DFT results

RPBE gives a stepped Cu(100) surface with a single Pd adatom at a close-packed step (remark: the same calculation in r2SCAN+rVV10 missed its lab check on metal adatoms) an adatom adsorption energy at the lower step edge, referenced to the isolated atom (negative if bound) of -3.207 eV.

r²SCAN+rVV10 gives a single Bi adatom at a B step (with a triangular microfacet) of Pt(111) (remark: this method missed its lab check on metal adatoms; the slab's magnetism may be an artefact) an adatom adsorption energy at the lower step edge, referenced to the isolated atom (negative if bound) of -5.015 eV.

r²SCAN+rVV10 gives a stepped Al(100) surface with a single Ag adatom at a close-packed step (remark: this method missed its lab check on metal adatoms) an adatom adsorption energy at the lower step edge, referenced to the isolated atom (negative if bound) of -3.093 eV.

DFT (PBEsol) predicts that a single Mn adatom at a B step (with a triangular microfacet) of Ag(111) (remark: the same calculation in r2SCAN+rVV10 missed its lab check on metal adatoms) has an adatom adsorption energy at the lower step edge, referenced to the isolated atom (negative if bound) of -3.074 eV.

r²SCAN+rVV10 predicts that a single Pd adatom at a B-type step on Pd(111) (remark: this method missed its lab check on metal adatoms; the slab's magnetism may be an artefact) has an adatom adsorption energy at the lower step edge, referenced to the isolated atom (negative if bound) of -4.045 eV.

RPBE gives a single Ni adatom at a close-packed step of Rh(100) (remark: the same calculation in r2SCAN+rVV10 missed its lab check on metal adatoms) an adatom adsorption energy at the lower step edge, referenced to the isolated atom (negative if bound) of -4.045 eV.

DFT (PBEsol) gives a single Sn adatom at an A step (with a square microfacet) of Hf(0001) (remark: the same calculation in r2SCAN+rVV10 missed its lab check on metal adatoms) an adatom adsorption energy at the lower step edge, referenced to the isolated atom (negative if bound) of -5.045 eV.

DFT (PBEsol) predicts that an isolated In atom adsorbed at the B-type ledge of Zn(0001) (triangular microfacet geometry) (remark: the same calculation in r2SCAN+rVV10 missed its lab check on metal adatoms) has an adatom adsorption energy at the lower step edge, referenced to the isolated atom (negative if bound) of -2.703 eV.

RPBE gives a stepped Ta(110) surface with a single Sn adatom at a close-packed step (remark: the same calculation in r2SCAN+rVV10 missed its lab check on metal adatoms) an adatom adsorption energy at the lower step edge, referenced to the isolated atom (negative if bound) of -4.386 eV.

DFT (PBEsol) gives a single Al adatom at a B step (with a triangular microfacet) of Os(0001) (remark: the same calculation in r2SCAN+rVV10 missed its lab check on metal adatoms) an adatom adsorption energy at the lower step edge, referenced to the isolated atom (negative if bound) of -5.224 eV.